1. interstitial O in amorphous In-Zn-O with an In/Zn atomic ratio of 2/1, charge 0, as a peroxide ion, with O bonded to In at 2.20 Å, In at 2.26 Å, and O bonded to In at 2.18 Å, In at 2.26 Å, In at 2.31 Å: r2SCAN (remark: a learned potential made the glass) bond length d(O-O) 1.464 Å, highest harmonic wavenumber of the defect with the host atoms frozen 928 cm^-1, average net Bader charge on that O -0.71 e
2. GaN(0001), with three F for every four top Ga atoms, etch step *GaF + HF(g) → *GaF-F + H (on 1 N) (HF splitting its H-F bond), at a site where one N atom starts bonded to Ga at 1.95, Ga at 1.95, Ga at 1.95, Ga at 1.97 Å, 1.05 nm² cell: HSE06-D3(BJ)//r²SCAN+rVV10 (remark: not checked against measurements; a higher saddle may lie on the way; a lower path may exist; the polar slab has an unscreened field; the saddle covers only a later part of the step; the saddle covers only part of the step) activation energy of the reverse reaction 0.70 eV
3. the reaction BHF* → BH* + F* on Ir(211): RPBE//rev-vdW-DF2 activation energy from the adsorbed reactant 1.03 eV
4. Re(0001) with a terrace O density of 1.0 per nm², etch step *ReO2 + *O → ReO3(g) (the Re is an adatom, and takes O from the terrace), 1.05 nm² cell: transition-state theory on r²SCAN+rVV10 (remark: not checked against measurements; a higher saddle may lie on the way; the products lie above the transition state) decimal logarithm of the rate constant for surmounting the barrier (s⁻¹) at T = 25 °C -8.9, decimal logarithm of the rate constant for surmounting the barrier (s⁻¹) at T = 250 °C 0.5, decimal logarithm of the rate constant for surmounting the barrier (s⁻¹) at T = 600 °C 5.5
5. diamond cubic Si (space group Fd-3m), C on Si's site next to interstitial H, charge -1, atom: Si with 3 Si at 2.29 to 2.30 Å, 2.0 Å from the defect: HSE06 ΔSCF on r²SCAN geometries (remark: such values missed their lab check; one k-point can split like atoms by about 0.3 eV; the frozen core may make Si's shifts 10 to 20% too large) Si 2p core-level binding energy shift from the defect-free crystal -1.54 eV
6. β-Sn (411) twin boundary: PBEsol (remark: not checked against measurements) work of separation into two free surfaces 0.96 J m-2
7. CoCl2(10-14), reaction CoI* + Cl* + HI(g) → CoI2* + HCl(g) at a top Co atom (originally bonded to 5 Cl), 1.49 nm² cell: ωB97M-V//r²SCAN+rVV10 (remark: not checked against measurements) reaction energy of the ligand's uptake -0.09 eV
8. reaction Al(CH3CH(CH2)CH3)2(Cp)* → Al(CH3CH(CH2)CH3)(Cp)* + CH3CH(CH2)CH3* on Al-terminated Al3Ti(110): RPBE//rev-vdW-DF2 (remark: the path may rise further; only an estimate, as no saddle converged) transition-state energy referenced to the vapor-phase reactant 1.37 eV
9. gaseous IrOF3⁻, quartet, anion of: trifluorooxoiridium: ωB97X-D3(BJ) (remark: a ground state's spin is unsure) iridium–oxygen distance 1.760 Å, smallest iridium–fluorine internuclear separation (central atom to ligand) 1.900 Å, longest Ir(center)–F(ligand) distance 1.963 Å, smallest F–Ir–F bond angle 87 deg, largest F–Ir–F bond angle 175 deg, smallest angle between Ir–F and Ir–O bonds at the same Ir atom 93 deg
10. AlCl2(NiPr2) → AlCl2 + NiPr2 (gas phase): ωB97M-V//ωB97X-D3(BJ) (remark: not checked against measurements) dissociation energy at 0 K 4.01 eV
11. Al2Ti (space group Cmmm), Al vacancy, the 4j Al site, with the a axis shorter than b: r2SCAN ΔV_rel, 216-site supercell -2.9 Å³, distance from the vacancy to the nearest Al atom 2.65 Å
12. wurtzite AlN, Al vacancy (VAl), net spin 2 μB at charge -1 and 1 μB at charge -2: r2SCAN (remark: such energies were too low in their lab check) classical (Franck-Condon) emission energy for radiative electron capture at charge -1 2.49 eV, Franck-Condon photoionization energy for electron release from charge -2 3.46 eV, vertical luminescence energy for valence-band hole capture, initial defect charge -2 1.44 eV, E_opt (vertical), hole photoionization to the valence band from charge -1 2.42 eV
13. the aqueous cleavage of the Ge-O bond of Ge(OH)2F-OGe(OH)3 (a cluster model of GeO2) by OH⁻, 3 further explicit waters, etchant at 1 mol/L, associative path: ωB97M-V/C-PCM//B3LYP-D4 (remark: this method missed its lab check; the change with temperature is unreliable) per-bond log10 TST rate (rate in s⁻¹) for 1 M etchant at T = 80 °C 3.7
14. bare TiN(100), dicarbonyl(methylcyclopentadienyl)(nitrosyl)molybdenum adsorbed, 1.16 nm² cell: r²SCAN+rVV10 change in the cell's dipole moment on adsorption (positive if its positive end points outward) -0.29 e Å, adsorbate-induced work function shift 0.43 eV, adsorption-energy ZPE correction 0.00 eV, adsorption entropy from harmonic vibrational frequencies at 250 °C and 1 bar -242 J/(mol K)
15. rutile SnO2, Sn vacancy (VSn), in its lowest form at each charge: DD-r²SCAN (remark: the same atoms are lower as another defect; a doubtful state; the spin is unsure; not checked against measurements) Ω_rel at q = 0 4.2 Å³, rate of change of formation energy with (001) in-plane biaxial tensile strain at charge 0 -61 meV/%, lowest slope of formation energy vs. tensile strain among defect orientations, uniaxial stress along [100], charge 0 -46 meV/%, maximum ∂E_form/∂ε over orientations, uniaxial tension along [100] with lateral relaxation, charge state 0 22 meV/%
16. NiAl (space group Pm-3m), Fe on Ni's site at the antiphase boundary on (110), with a shift of 1/2[1-11], after sliding sideways from the ideal structure: r2SCAN (remark: not checked against measurements) segregation energy at the site closest to the fault plane (negative = bound) 0.130 eV, segregation energy at the lowest-energy site near the fault (negative = bound) -0.004 eV
17. gas-phase reaction ZnH(OiPr) → Zn + iPrOH: PBE0-D3(BJ) absolute wavenumber of the transition state's imaginary normal mode 1094 cm^-1, dTS(Zn-H), breaking bond 1.611 Å, dTS(Zn-O), breaking bond 1.933 Å, internuclear distance of the partially formed O-H bond in the activated complex 1.671 Å
18. Σ3 [1-10] (55-1)/(117) asymmetrical tilt grain boundary in diamond-structure germanium: r2SCAN (remark: not checked against measurements) work of separation of the perfect crystal along the grain boundary planes 2.64 J m-2
19. amorphous mixed oxide of indium, gallium and zinc in the atomic proportions 2:1:1, In atom (bonded to 5 O and 1 H; to 6 O without the defect; 2.14 Å from the defect) at an O vacancy holding one H (charge -1; as H on metal; the missing O was bonded to 1 In, 1 Ga and 1 Zn; nearest metals Zn at 1.9 Å, In at 2.2 Å, Ga at 2.4 Å, Ga at 3.0 Å and Ga at 3.4 Å): r2SCAN (remark: not checked against measurements; a learned potential made the glass; metals trap two of the electrons, and in HSE06 such forms are almost never as stable as charge +1; includes a lasting rearrangement of the glass; without the cell's charged background, about 0.2 eV higher per unit of positive charge; with the core hole its sign may differ) initial-state chemical shift of the In 1s binding energy from its mean in the defect-free film -0.15 eV, initial-state In 1s core-level binding energy shift relative to the same atom in the defect-free structure 0.53 eV
20. bare amorphous InGaZnO4, F atom (in ClF2; bonded to Cl) of reacted ClF3 (split into ClF2 (on In and O) and F (on Zn)), coverage 0.86 per nm²: HSE06 ΔSCF on r²SCAN+rVV10 geometries (remark: its lab check passed, but had no case like this; one small patch, and a learned potential made the glass; other products may be lower; less sure, as electrons probably drifted into a level that the hole pulls down) F 1s XPS binding energy referred to the vacuum level of the surface before adsorption and calibrated to a single measured peak 692.32 eV
21. free-standing pristine graphene, at 2% biaxial tension: r²SCAN+rVV10 work function 4.44 eV
22. adsorbed CF2 on the Si0.5Ge0.5(100)-2×1 surface with singly H-terminated dimers (one H per dimer atom), coverage 0.82 per nm², intact: RPA@PBEsol//r²SCAN+rVV10 (remark: not checked against measurements; one random arrangement of the alloy; at best metastable, as a reacted form is lower in r2SCAN+rVV10) adsorption energy (negative if bound) -0.03 eV
23. gas-phase dissociative ionization e⁻ + RuCp(CO) → RuCp + CO⁺ + 2 e⁻: CCSD(T)//ωB97X-D3(BJ) (remark: not checked against measurements; some of this molecule's thresholds have a large triples correction) thermochemical onset at 0 K 16.34 eV
24. amorphous mixed oxide of indium, gallium and zinc in the atomic proportions 1:1:4, Zn atom (bonded to 4 O at 1.90 to 2.06 Å) (the higher in coupling of 2 such), defect-free, quenched sample 2: LAK on r²SCAN geometries (remark: such values missed their lab check; a learned potential made the glass) QCC C_Q for Zn-67 19.6 MHz